crystal; case; theory; remark; result
amorphous HfO2 surface with an OH density of 6.7 nm⁻²; "HfCl4 adsorbed on a full inhibitor layer of hexanethiol (bound by HexSH + OH* → C6H13S* + H2O; 4.2 per nm²), less one molecule per cell,, simulation cell cross-section 1.19 nm²"; transition-state theory on optB88-vdW//r2SCAN+rVV10; "not checked against measurements; one patch of a glass that a learned potential made; with estimated vibrations"; "Arrhenius activation energy of molecular desorption (250 °C) 1.73 eV; log10 of the rate constant of molecular desorption in s⁻¹ (150 °C) -2.9; log10 of the rate constant of molecular desorption in s⁻¹ (250 °C) 1.1; log10 of the rate constant of molecular desorption in s⁻¹ (350 °C) 3.7"
bare TiN(100); WCl5 adsorbed, 1.16 nm² cell; transition-state theory on r2SCAN+rVV10; not checked against measurements; "Arrhenius activation energy of molecular desorption (250 °C) 5.71 eV; log10 of the prefactor of molecular desorption in s⁻¹ (250 °C) 19.4; log10 of the rate constant of molecular desorption in s⁻¹ (150 °C) -48.6; log10 of the rate constant of molecular desorption in s⁻¹ (250 °C) -35.5; log10 of the rate constant of molecular desorption in s⁻¹ (350 °C) -26.7; log10 of the rate constant of molecular desorption in s⁻¹ (450 °C) -20.4"
Cu (100), bare; "HfCl4 adsorbed on a full inhibitor layer of (dimethylamino)trimethylsilane (bound by SiMe3(NMe2) → SiC5H14N* + ½ H2; 2.0 per nm²), simulation cell cross-section 1.01 nm²"; transition-state theory on r2SCAN+rVV10; "not checked against measurements; it binds more strongly between the inhibitors; rates may be too high at low temperature; with estimated vibrations"; "Arrhenius activation energy of molecular desorption (250 °C) 0.94 eV; log10 of the prefactor of molecular desorption in s⁻¹ (250 °C) 15.9; log10 of the rate constant of molecular desorption in s⁻¹ (150 °C) 4.6; log10 of the rate constant of molecular desorption in s⁻¹ (250 °C) 6.8; log10 of the rate constant of molecular desorption in s⁻¹ (350 °C) 8.3"
bare W(110); imidazole adsorbed, 1.13 nm² cell; transition-state theory on rev-vdW-DF2//r2SCAN+rVV10; this method missed its lab check on desorption; "Arrhenius activation energy of molecular desorption (250 °C) 2.48 eV; log10 of the rate constant of molecular desorption in s⁻¹ (150 °C) -10.5; log10 of the rate constant of molecular desorption in s⁻¹ (250 °C) -4.8; log10 of the rate constant of molecular desorption in s⁻¹ (350 °C) -1.0; log10 of the rate constant of molecular desorption in s⁻¹ (450 °C) 1.7"
amorphous SiO2 surface with an OH density of 4.1 nm⁻²; "tricarbonyl(trimethylenemethane)ruthenium adsorbed on a full inhibitor layer of (dimethylamino)trimethylsilane (bound by SiMe3(NMe2) + H* → SiC3H9* + C2H7N; 2.8 per nm²), less one molecule per cell,, simulation cell cross-section 1.45 nm²"; transition-state theory on ωB97M-V//r2SCAN+rVV10; "not checked against measurements; one patch of a glass that a learned potential made; the slab has a lower form; with estimated vibrations"; "Arrhenius activation energy of molecular desorption (250 °C) 0.60 eV; log10 of the rate constant of molecular desorption in s⁻¹ (150 °C) 10.4; log10 of the rate constant of molecular desorption in s⁻¹ (250 °C) 11.8; log10 of the rate constant of molecular desorption in s⁻¹ (350 °C) 12.7"
amorphous Al2O3 surface with an OH density of 7.2 nm⁻²; "Mo(CO)6 adsorbed on a full inhibitor layer of (dimethylamino)dimethyl(octyl)silane (bound by SiMe2(nOct)(NMe2) + H* → SiC10H23* + C2H7N; 2.7 per nm²), simulation cell cross-section 1.11 nm²"; transition-state theory on ωB97M-V//r2SCAN+rVV10; "not checked against measurements; one patch of a glass that a learned potential made; the slab has a lower form; with estimated vibrations"; "Arrhenius activation energy of molecular desorption (250 °C) 0.66 eV; log10 of the rate constant of molecular desorption in s⁻¹ (150 °C) 8.6; log10 of the rate constant of molecular desorption in s⁻¹ (250 °C) 10.1; log10 of the rate constant of molecular desorption in s⁻¹ (350 °C) 11.1"
hydroxylated (-111) surface of monoclinic ZrO2, with 4.5 bridging OH groups per nm²; Hf(NO3)4 adsorbed, simulation cell cross-section 1.33 nm²; transition-state theory on optB88-vdW//r2SCAN+rVV10; "not checked against measurements; includes a rearrangement of the surface; the adsorbed molecule has a nearly broken bond"; "Arrhenius activation energy of molecular desorption (250 °C) 3.38 eV; log10 of the rate constant of molecular desorption in s⁻¹ (150 °C) -20.4; log10 of the rate constant of molecular desorption in s⁻¹ (250 °C) -12.7; log10 of the rate constant of molecular desorption in s⁻¹ (350 °C) -7.5; log10 of the rate constant of molecular desorption in s⁻¹ (450 °C) -3.7"
OH-covered Cu2O(100) (5.6 bridging OH per nm²), a model for native Cu oxide; "MoCl5 adsorbed on a full inhibitor layer of butylphosphonic acid (bound by BuPO3H2 + OH* → PC4H10O3* + H2O; 5.6 per nm²), less one molecule per cell,, simulation cell cross-section 1.43 nm²"; transition-state theory on HSE06-D3(BJ)//r2SCAN+rVV10; "not checked against measurements; its electronic state is in doubt; the adsorbed precursor is ionized, so this holds only at about one per cell; the reference layer relaxed to a lower form; with estimated vibrations"; "Arrhenius activation energy of molecular desorption (400 °C) 0.80 eV; log10 of the rate constant of molecular desorption in s⁻¹ (250 °C) 8.6; log10 of the rate constant of molecular desorption in s⁻¹ (400 °C) 10.4; log10 of the rate constant of molecular desorption in s⁻¹ (550 °C) 11.4"
adsorbate-free Si0.5Ge0.5(100) with p(2×2) dimer buckling; SiCl4 adsorbed, simulation cell cross-section 1.22 nm²; transition-state theory on rev-vdW-DF2//r2SCAN+rVV10; "not checked against measurements; one random arrangement of the alloy"; "Arrhenius activation energy of molecular desorption (250 °C) 0.31 eV; log10 of the rate constant of molecular desorption in s⁻¹ (150 °C) 11.9; log10 of the rate constant of molecular desorption in s⁻¹ (250 °C) 12.6; log10 of the rate constant of molecular desorption in s⁻¹ (350 °C) 13.1"
amorphous Ta2O5 with 4.7 OH per nm², carrying the product of O-H* + Ru(tmm)(CO)3 → O-Ru(CO)3(tmm·H)*; H2 adsorbed, 1.27 nm² cell; transition-state theory on HSE06-D3(BJ)//r2SCAN+rVV10; "not checked against measurements; one patch of a glass that a learned potential made; the slab has a lower form"; "Arrhenius activation energy of molecular desorption (250 °C) 0.23 eV; log10 of the rate constant of molecular desorption in s⁻¹ (150 °C) 9.7; log10 of the rate constant of molecular desorption in s⁻¹ (250 °C) 10.3; log10 of the rate constant of molecular desorption in s⁻¹ (350 °C) 10.6; log10 of the rate constant of molecular desorption in s⁻¹ (450 °C) 10.9"
AlN(0001) with 3/4 ML NH2 and 1/4 ML NH3 on the top-layer Al atoms; dicarbonyl(cyclopentadienyl)(ethyl)ruthenium adsorbed, simulation cell cross-section 1.00 nm²; transition-state theory on r2SCAN+rVV10; "not checked against measurements; the polar slab has an unscreened field"; "Arrhenius activation energy of molecular desorption (250 °C) 0.54 eV; log10 of the prefactor of molecular desorption in s⁻¹ (250 °C) 17.7; log10 of the rate constant of molecular desorption in s⁻¹ (150 °C) 11.2; log10 of the rate constant of molecular desorption in s⁻¹ (250 °C) 12.5"
amorphous Si3N4 with 4.3 NH2 and 4.3 NH per 100 Å² of surface; "MoO2Cl2 adsorbed on a full inhibitor layer of butylamine (bound by BuNH2 → C4H11N*; 1.7 per nm²), less one molecule per cell,, simulation cell cross-section 1.16 nm²"; transition-state theory on optB88-vdW//r2SCAN+rVV10; "not checked against measurements; one patch of a glass that a learned potential made; the slab has a lower form; with estimated vibrations"; "Arrhenius activation energy of molecular desorption (400 °C) 1.53 eV; log10 of the rate constant of molecular desorption in s⁻¹ (250 °C) 2.5; log10 of the rate constant of molecular desorption in s⁻¹ (400 °C) 5.9; log10 of the rate constant of molecular desorption in s⁻¹ (550 °C) 7.9"
amorphous WO3 with an OH density of 4.1 nm⁻², as a model of native W oxide; "tricarbonyl(trimethylenemethane)ruthenium adsorbed on a full inhibitor layer of trimethoxy(propyl)silane (bound by Si(nPr)(OMe)3 + H* → SiC5H13O2* + CH4O; 2.0 per nm²), less one molecule per cell,, simulation cell cross-section 1.46 nm²"; transition-state theory on HSE06-D3(BJ)//r2SCAN+rVV10; "not checked against measurements; one patch of a glass that a learned potential made; with estimated vibrations"; "Arrhenius activation energy of molecular desorption (250 °C) 0.76 eV; log10 of the rate constant of molecular desorption in s⁻¹ (150 °C) 8.4; log10 of the rate constant of molecular desorption in s⁻¹ (250 °C) 10.2; log10 of the rate constant of molecular desorption in s⁻¹ (350 °C) 11.4"
bare C54-TiSi2(001); "MoO2Cl2 adsorbed on a full inhibitor layer of ethanol (bound by EtOH → C2H5O* + H*; 5.1 per nm²), less one molecule per cell,, 1.57 nm² cell"; transition-state theory on rev-vdW-DF2//r2SCAN+rVV10; "not checked against measurements; the slab has a lower form; with estimated vibrations"; "Arrhenius activation energy of molecular desorption (400 °C) 1.36 eV; log10 of the rate constant of molecular desorption in s⁻¹ (250 °C) 4.7; log10 of the rate constant of molecular desorption in s⁻¹ (400 °C) 7.7; log10 of the rate constant of molecular desorption in s⁻¹ (550 °C) 9.5"
Mo (110), bare; 1,2,4-triazole adsorbed, simulation cell cross-section 1.12 nm²; transition-state theory on rev-vdW-DF2//r2SCAN+rVV10; this method missed its lab check on desorption; "Arrhenius activation energy of molecular desorption (250 °C) 2.11 eV; log10 of the rate constant of molecular desorption in s⁻¹ (150 °C) -6.7; log10 of the rate constant of molecular desorption in s⁻¹ (250 °C) -1.8; log10 of the rate constant of molecular desorption in s⁻¹ (350 °C) 1.4; log10 of the rate constant of molecular desorption in s⁻¹ (450 °C) 3.7"
amorphous TiO2 surface with an OH density of 4.1 nm⁻²; "MoO2Cl2 adsorbed on a full inhibitor layer of 3-hexyne (bound by hexyne + H* → C6H11*; 2.7 per nm²), less one molecule per cell,, simulation cell cross-section 1.46 nm²"; transition-state theory on optB88-vdW//r2SCAN+rVV10; "not checked against measurements; one patch of a glass that a learned potential made; with estimated vibrations"; "Arrhenius activation energy of molecular desorption (400 °C) 0.98 eV; log10 of the rate constant of molecular desorption in s⁻¹ (250 °C) 8.1; log10 of the rate constant of molecular desorption in s⁻¹ (400 °C) 10.2; log10 of the rate constant of molecular desorption in s⁻¹ (550 °C) 11.6"